Computed values

ordered Ga$_{0.125}$Al$_{0.875}$N (Cm), substitutional B impurity at the Ga site, chemically ordered alloy; r²SCAN with HSE06 band edges + a polaron self-interaction correction; 0–0 transition energy for electron capture starting from charge state +1 4.43 eV; relaxation energy E$_{rel}$ (electron capture, initial charge +1) 1.30 eV; average phonon energy for electron capture in charge state +1 58 meV; lower bound on the Huang–Rhys factor S for electron capture in charge state +1 22.4; classical nonradiative multiphonon (NMP) barrier for electron capture in charge state +1 1.89 eV; PL FWHM (300 K, electron capture, initial charge +1) 0.72 eV
body-centered cubic Nb, Nb-vacancy-assisted migration of Nb-site Sn, path: the lowest for long-range travel; RPBE (remark: a rival form or path lies close; an unconfirmed saddle; the same calculation in PBEsol missed its lab check); migration volume (positive if pressure raises the barrier) 0.5 Å^3; lowest slope of migration energy vs. tensile biaxial strain in the (110) plane among hop orientations -75 meV/%; highest slope of migration energy vs. tensile biaxial strain in the (110) plane among hop orientations 51 meV/%; min. dE_m/dε over orientations (uniaxial stress ∥ [100], tensile ε > 0) -26 meV/%; (∂E$_m$/∂ε)_max over orientations, uniaxial stress along [100], tension positive 11 meV/%
Hf$_2$Si$_2$O$_5$N$_2$ glass, reaction Hf-O + H2 → Hf-H + H-O of one molecule with one Hf-O bond, at one 2.11 Å bond picked for a low product, with the attacked Hf bonded to 4 O and 2 N, and the leaving O to 3 Hf at angles of 91° and 122° to the bond; r²SCAN+rVV10 (remark: a learned potential made the glass); zero-point vibrational energy correction for the pre-reactive complex with respect to the separated molecule and glass 0.22 eV; zero-point energy correction to the transition-state energy relative to the free gas and the empty glass 0.15 eV
a shorted capacitor of tetragonal (P4mm) KNbO3 (001) between Ni-ended NiAl(001) electrodes, 16 cation planes thick, ending in NbO2 below and KO above, CsCl-type NiAl strained to fit the film, abrupt single-domain model, polarized toward the top interface, reached by spontaneous reversal from the opposite polarity; PBEsol with a finer k-mesh on r²SCAN+rVV10 geometries (remark: the same calculation in HSE06 missed its lab check; sensitive to the k-mesh; carriers spilled into the film in r2SCAN+rVV10, so barriers and fields reflect a pinned band edge, not the interface); electron Schottky barrier height with polarization pointing away from the interface -0.04 eV; electron SBH at the interface on the head side of the polarization vector -0.05 eV; E$_F$ − E$_V$ at the interface that the polarisation points away from 1.59 eV; p-type Schottky barrier with polarisation pointing towards the interface 1.60 eV
aqueous oxidation of the Si-Si bond of SiH$_2$(SiH$_3$)-SiH$_3$ (a silicon cluster model) by H$_2$O$_2$ with H$_3$O⁺, 3 extra explicit H2O, preassociated etchant at 1 mol/L, concerted oxidation; ωB97M-V/SMD//B3LYP-D4 (remark: this method missed its lab check; the change with temperature is unreliable); log10 k (Eyring, per bond, k in s⁻¹, 80 °C, 1 M preassociated etchant) -7.7
non-crystalline SiO$_2$ layer over a non-crystalline InGaZnO$_4$ underlayer, O atom (bonded to 1 Si at 1.63 Å and 2 In at 2.19 to 2.44 Å; 3.4 Å from the defect's centre; 1.8 Å into the amorphous InGaZnO4 from the interface) at an O vacancy with added N (charge -1; 1.3 Å into the amorphous InGaZnO4 from the interface) in a stack; r²SCAN ΔSCF on HSE06 geometries (remark: atoms' shifts narrowly missed their lab check; one small model of the interface); O 1s core-level shift with respect to the mean binding energy in the interior of a-InGaZnO$_4$ without the defect -0.69 eV
hydrogenated amorphous SiCN with 21 atomic percent hydrogen (simulated as Si$_{46}$N$_{32}$C$_{26}$H$_{28}$), one Xe atom, at one cell's bottleneck, in a ring of 10 Si, 6 C and 4 N atoms, centred 1.83 Å from the nearest atom of the undisturbed glass, closest contact Xe to H 2.49 Å; r²SCAN+rVV10 (remark: the glass is a bond-switching model); jump distance 5.1 Å; maximum net host-atom displacement Δr$_{max}$ for the jump 0.4 Å; energy barrier for that single jump from its higher-energy side at coarser settings 1.03 eV; migration energy E$_m$ for that individual jump from its deeper side, computed with coarser settings 1.27 eV
Mo (Im$\bar{3}$m), O_i–O_i defect pair, 108-site supercell, 3.87 Å apart, sharing 1 host neighbour, one O beside 4 Mo, one O beside 5 Mo; RPBE on rescaled r²SCAN geometries (remark: not checked against measurements; the interaction reaches far, so further shells and periodic images may matter); binding energy (positive for attraction) 0.331 eV
IrAl (Pm$\bar{3}$m), vacancy-assisted Si migration, substitutional on the Al site, paired with V_Al; optB86b-vdW on r²SCAN geometries (remark: the same calculation in r2SCAN missed its lab check; an upper bound); extrinsic diffusion activation energy (fixed vacancy concentration) 2.01 eV
wurtzite GaN with Mg on 16.7% of the cation sites and Sn on 16.7% of the cation sites, stress-free, one quasi-random Ga32Mg8Sn8N48 cell, single domain; r2SCAN meta-GGA (remark: the same calculation in r2SCAN+rVV10 missed its lab check); d33 4.5 pm/V; d31 -2.1 pm/V; d15 -3.9 pm/V; piezoelectric strain coefficient d33,f of a laterally clamped film, along c 3.26 pm/V
1 ML H on diamond(111) (one H per topmost C atom), reaction C-H* + ZnEt2 → C-ZnEt* + C2H6 (ligand exchange on a hydrogen-ended surface), surface cell area 0.88 nm²; transition-state theory on ωB97M-V//r²SCAN+rVV10 (remark: not checked against measurements); common logarithm of the barrier-crossing frequency per free site, in s⁻¹, from the gas at 1 Torr and 100 °C -30.8; common logarithm of the barrier-crossing frequency per free site, in s⁻¹, from the gas at 1 Torr and 200 °C -24.2; common logarithm of the barrier-crossing frequency per free site, in s⁻¹, from the gas at 1 Torr and 300 °C -19.8; common logarithm of the barrier-crossing frequency per free site, in s⁻¹, from the gas at 1 Torr and 400 °C -16.7; log10 of the rate constant in s⁻¹ from the adsorbed state at 100 °C -25.8; log10 of the rate constant in s⁻¹ from the adsorbed state at 200 °C -17.7
RuTi (Pm$\bar{3}$m), substitutional Ge impurity at the Ti site; PBEsol on r²SCAN geometries (remark: not checked against measurements); Ge impurity formation energy, referenced to bulk Ge and bulk Ti 0.27 eV